the reaction CH3C(C)CHC(CH3)CHO* + O* → CH3C(C)CC(CH3)CHO* + OH* on Ru(10-11) / rev-vdW-DF2 / d(C–H) at the transition state for the bond being cleaved: 1.45 Å / H-O bond length in the transition state (forming bond): 1.18 Å / TS imaginary mode frequency with a frozen slab (absolute value): 1250 cm^-1 / Q_ads^TS (Bader, net): -1.71 e / ΔZPE‡ (forward): -0.15 eV
elementary step CH₃CHCHC(CH₃)O* → CH₃CCHC(CH₃)O* + H* at the Al/Rh-terminated (110) surface of RhAl / rev-vdW-DF2 / d(C–H) at the transition state for the bond being cleaved: 1.73 Å / TS imaginary mode frequency with a frozen slab (absolute value): 744 cm^-1 / Q_ads^TS (Bader, net): -0.91 e / ΔZPE‡ (forward): -0.16 eV
Ir(acac)3* → Ir(CH₃C(O)CC(CH₃)O)(acac)2* + H* on Ir(211), acac: acetylacetonate / rev-vdW-DF2 / d(C–H) at the transition state for the bond being cleaved: 1.43 Å / TS imaginary mode frequency with a frozen slab (absolute value): 688 cm^-1 / Q_ads^TS (Bader, net): -0.49 e / ΔZPE‡ (forward): -0.20 eV
CHCHCHCHCH* dissociation to CHCHCCHCH* + H* at the (111) surface of nickel / rev-vdW-DF2 / d(C–H) at the transition state for the bond being cleaved: 1.65 Å / TS imaginary mode frequency with a frozen slab (absolute value): 835 cm^-1 / Q_ads^TS (Bader, net): -0.98 e / ΔZPE‡ (forward): -0.14 eV
CH₃NCH₂(ads) → CH₃NCH(ads) + H(ads) on Al-terminated Al₃Ti(110) / rev-vdW-DF2 / d(C–H) at the transition state for the bond being cleaved: 1.57 Å / TS imaginary mode frequency with a frozen slab (absolute value): 755 cm^-1 / Q_ads^TS (Bader, net): -1.89 e / ΔZPE‡ (forward): -0.16 eV
the reaction CHCHCHCCHO* + O* → CHCHCHCCO* + OH* on Cu(111) / rev-vdW-DF2 / d(C–H) at the transition state for the bond being cleaved: 1.36 Å / H-O bond length in the transition state (forming bond): 1.27 Å / TS imaginary mode frequency with a frozen slab (absolute value): 1554 cm^-1 / Q_ads^TS (Bader, net): -1.75 e / ΔZPE‡ (forward): -0.19 eV
HN(CH₃)₂* dissociation to CH₃NHCH₂* + H* at the (110) surface of tungsten / rev-vdW-DF2 / d(C–H) at the transition state for the bond being cleaved: 1.46 Å / TS imaginary mode frequency with a frozen slab (absolute value): 1059 cm^-1 / Q_ads^TS (Bader, net): -0.29 e / ΔZPE‡ (forward): -0.16 eV
reaction (Cp)* → cyclo[CCHCHCHCH]* + H* on Al-terminated θ-CuAl2(001) / rev-vdW-DF2 (remark: a much lower path may exist) / d(C–H) at the transition state for the bond being cleaved: 1.56 Å / TS imaginary mode frequency with a frozen slab (absolute value): 974 cm^-1 / Q_ads^TS (Bader, net): -2.11 e / ΔZPE‡ (forward): -0.20 eV
cyclo[CH(CH₃)CH₂CH₂CH₂CH₂]* → cyclo[C(CH₃)CH₂CH₂CH₂CH₂]* + H* on Rh(211) / rev-vdW-DF2 / d(C–H) at the transition state for the bond being cleaved: 1.46 Å / TS imaginary mode frequency with a frozen slab (absolute value): 698 cm^-1 / Q_ads^TS (Bader, net): 0.10 e / ΔZPE‡ (forward): -0.15 eV
the reaction CHCCHC* → CCHCC* + H* on Co(0001) / rev-vdW-DF2 / d(C–H) at the transition state for the bond being cleaved: 1.69 Å / TS imaginary mode frequency with a frozen slab (absolute value): 843 cm^-1 / Q_ads^TS (Bader, net): -1.20 e / ΔZPE‡ (forward): -0.15 eV
reaction cyclo[C(CH3)CH2CHCHCHCH]* → PhMe* + H* on Mo(110) / rev-vdW-DF2 / d(C–H) at the transition state for the bond being cleaved: 1.43 Å / TS imaginary mode frequency with a frozen slab (absolute value): 862 cm^-1 / Q_ads^TS (Bader, net): -1.06 e / ΔZPE‡ (forward): -0.11 eV
the reaction CH2CHCH2NC* → CH2CHCHNC* + H* on Ni-terminated δ-Ni2Si(100) (axes b < a < c) / rev-vdW-DF2 / d(C–H) at the transition state for the bond being cleaved: 1.58 Å / TS imaginary mode frequency with a frozen slab (absolute value): 828 cm^-1 / Q_ads^TS (Bader, net): -0.41 e / ΔZPE‡ (forward): -0.16 eV
cyclo[CH₂CH₂CH₂CH₂CH₂CH]* → cyclo[CH₂CH₂CH₂CH₂CHCH]* + H* on the Al-terminated (100) surface of RuAl / rev-vdW-DF2 / d(C–H) at the transition state for the bond being cleaved: 1.88 Å / TS imaginary mode frequency with a frozen slab (absolute value): 413 cm^-1 / Q_ads^TS (Bader, net): -0.89 e / ΔZPE‡ (forward): -0.15 eV
elementary step CHOH* → COH* + H* at the N/Ti-terminated (100) surface of TiN / rev-vdW-DF2 / d(C–H) at the transition state for the bond being cleaved: 2.07 Å / TS imaginary mode frequency with a frozen slab (absolute value): 337 cm^-1 / Q_ads^TS (Bader, net): -0.32 e / ΔZPE‡ (forward): -0.16 eV
the reaction CH3* → CH2* + H* on Ru/Si-terminated CsCl-type RuSi(110) / rev-vdW-DF2 / d(C–H) at the transition state for the bond being cleaved: 1.61 Å / TS imaginary mode frequency with a frozen slab (absolute value): 804 cm^-1 / Q_ads^TS (Bader, net): -0.84 e / ΔZPE‡ (forward): -0.14 eV
elementary step CH₂CH* → CH₂C* + H* at the Co/Si-terminated (110) surface of CoSi₂ / rev-vdW-DF2 / d(C–H) at the transition state for the bond being cleaved: 1.74 Å / TS imaginary mode frequency with a frozen slab (absolute value): 650 cm^-1 / Q_ads^TS (Bader, net): -0.91 e / ΔZPE‡ (forward): -0.18 eV
the reaction CHCCHC* → CCHCC* + H* on Al/Ir-terminated IrAl(110) / rev-vdW-DF2 (remark: a much lower path may exist) / d(C–H) at the transition state for the bond being cleaved: 1.43 Å / TS imaginary mode frequency with a frozen slab (absolute value): 675 cm^-1 / Q_ads^TS (Bader, net): -1.05 e / ΔZPE‡ (forward): -0.17 eV
the reaction Ni(tmeda)Cl2* → Ni(CH3N(CH3)CH2CHN(CH3)CH3)Cl2* + H* on Si-terminated NiSi2(111), tmeda: tetramethylethylenediamine / rev-vdW-DF2 (remark: a much lower path may exist; it probably has a faster way to split) / d(C–H) at the transition state for the bond being cleaved: 1.78 Å / TS imaginary mode frequency with a frozen slab (absolute value): 465 cm^-1 / Q_ads^TS (Bader, net): -0.16 e / ΔZPE‡ (forward): -0.17 eV
reaction Mo((CH3)3CN)2(N(CH3)2)2* → Mo(CH3C(CH2)(CH3)N)((CH3)3CN)(N(CH3)2)2* + H* on Si-terminated tetragonal MoSi2(112) / rev-vdW-DF2 / d(C–H) at the transition state for the bond being cleaved: 1.52 Å / TS imaginary mode frequency with a frozen slab (absolute value): 1358 cm^-1 / Q_ads^TS (Bader, net): -1.00 e / ΔZPE‡ (forward): -0.16 eV